DFT results

[DFT-HSE06] AgAuPd8 [P2/m, monoclinic] (remark: doubtful: it includes the strain energy of another functional's geometry): heat of formation = -0.03 eV/atom
[TM] CaMgO4 [P-1, triclinic], P-1 order with 58% unlike pairs: hole eff. mass (directional harmonic avg.) = 2.117 m0
[DFT-HSE06] chalcopyrite GeMgP2, +3% biaxial strain in the (001) plane, other dimensions held: calculated minimum vertical band gap = 2.107 eV, hole eff. mass (directional harmonic avg.) = 0.287 m0, median energy of optical transitions = 5.132 eV, strain energy = 18.91 meV per atom, direction-averaged in-plane stress σip (positive for tension) = 4.399 GPa [observed: unstrained GeMgP2 (sphalerite, F-43m): band gap 2.0 eV]
[DD-PBE0] BrCl3Cs2Sn [I4mm, tetragonal] (remark: doubtful: differences from other cells or methods may come from unequal k-meshes, smearings or other settings): calculated band gap = 3.01 eV
[r2SCAN-L] CO2 [Pa-3]: average electron effective mass = 0.74 m0
[DFT-HSE06] K2MgCl2I2 [I4/mmm], at 2 GPa: ΔV/V = -8.544 %
[DFT-r2SCAN] KAlSeTe [P21]: hole eff. mass (directional harmonic avg.) = 1.330 m0, total energy with respect to the I212121-ordered phase = -12.64 meV per atom
[HSE06+D3] 1T-HfSe2 [P-3m1, trigonal], -1.5% uniaxial strain along [0001]: average electron effective mass = 0.47 m0
[DFT-HSE06] CMgN2 [R-3m, rhombohedral], -1.5% biaxial strain in the (11-20) plane: calculated minimum vertical band gap = 5.807 eV, hole eff. mass (directional harmonic avg.) = 1.111 m0, strain energy = 4.625 meV per atom, direction-averaged in-plane stress σip (positive for tension) = -4.596 GPa
[DFT-PBEsol] Fe4MnV5 [P4/mmm, tetragonal], +1.5% biaxial strain in the (001) plane: cell length a = 2.880 Å, c-axis lattice parameter = 13.93 Å, theoretical density = 7.658 g/cm3, mean nearest-neighbour distance = 2.464 Å, d_min(Fe–first shell) = 2.462 Å, longest center-to-vertex distance in the Fe coordination polyhedron = 2.477 Å
[PET-OMat-S (machine-learned potential)] Co4FePd [P6/mmm, hexagonal] (remark: without LO-TO splitting): top zone-centre optical mode = 282 cm-1
[optB88-vdW] Pt2Se6Te [P-31m, trigonal] (remark: doubtful: it relaxed to a cell whose proportions differ from the given one's by over 8%): elastic modulus C44 = 15.08 GPa, νH = 0.281, longitudinal wave velocity of the polycrystalline aggregate = 2.699 km/s, speed of sound (shear waves, polycrystal) = 1.491 km/s, Debye temperature derived from elastic moduli = 171.2 K